Calculated properties

At the MACE-MPA-0 (machine-learned potential) level, monoclinic tin silicide (Sn₁₁Si) [C2, monoclinic] shows a bulk modulus B0 of 29 GPa. At the optB88-vdW level, D019 Ir₃Mo shows a mean density of states in a window of roughly ±0.4 eV centred on EF of 0.654 states/eV per atom. According to HSE06 hybrid DFT, monoclinic Nb₃W₄Mo₄ intermetallic [C2/m, monoclinic] has a mean density of states in a window of roughly ±0.4 eV centred on EF of 0.379 states/eV per atom. At the r2SCAN meta-GGA level, the (001) face of tetragonal IO₄Rb [I4₁/a, tetragonal] (9.7 Å thick film) shows a surface energy σ of 0.18 J/m2. According to r2SCAN+SOC, the (110) surface of RhZn [Pm-3m] (18.9 Å film) (remark: doubtful: the k-mesh, or the interpolation on it, may be too coarse) has a mean density of states in a window of roughly ±0.2 eV centred on EF of 0.672 states/eV per atom. At the DFT-LDA level, the (001) face of monoclinic silver copper oxide (AgCuO₂) [P2₁/c, monoclinic] (9.6 Å thick film) shows a work function Φ of 5.80 eV. According to SevenNet-0 (machine-learned potential), Bi at the Si position (Bi_{Si}) (site 5 of 7) in orthorhombic CSi₁₁ [Pmm2, orthorhombic] (1 out of 44) has an energy of substitution of 0.74 eV. According to DFT (PBEsol), a slab model of the (110) surface of titanium manganese rhodium germanide (TiMnRhGe) (approximately 13 Å thick, with Pb on the outermost Ge sites) has a net spin moment of 0.20 μ_B/atom. At the SCAN level, cubic Ni₄CuIn intermetallic [F4̄3m, cubic] (remark: not the ground state; doubtful) shows a mean density of states in a window of roughly ±0.4 eV centred on EF of 0.943 states/eV per atom. At the PET-OMAD-S (machine-learned potential) level, cubic scandium aluminum nitride (Sc₆Al₂N) [Fm3̄m, cubic] shows a bulk modulus B0 of 78 GPa. According to DFT (PBEsol), tetragonal Sc₅In₄Ga intermetallic [P4/mmm, tetragonal] has a lowest zone-center optical phonon frequency (negative if imaginary) of 48.05 cm⁻¹. At the r2SCAN meta-GGA level, trigonal Pt₃Pd₂Zn₄ intermetallic [P3̄m1, trigonal] shows a unit cell dimension a of 4.283 Å and a c of 8.067 Å. At the r2SCAN meta-GGA level, the (100) face of orthorhombic Se₂TeY₂ [Immm, orthorhombic] (8.4 Å thick film) shows a surface energy σ of 0.82 J/m2. At the MS0 level, LaThPt4Si4 [Cmmm] (remark: doubtful: it relaxed to a cell whose proportions differ from the given one's by over 8%) shows an average volume per atom of 17.7 Å3/atom. According to r2SCAN meta-GGA, Se substituting for S in rock-salt ScS [Fm-3m] (6.25% Se) has a mean density of states in a window of roughly ±0.4 eV centred on EF of 0.541 states/eV per atom. At the HLE17 level, the (100) face of orthorhombic KCO₂H [Cmcm, orthorhombic] (11.7 Å thick film) shows an electron affinity of 3.51 eV.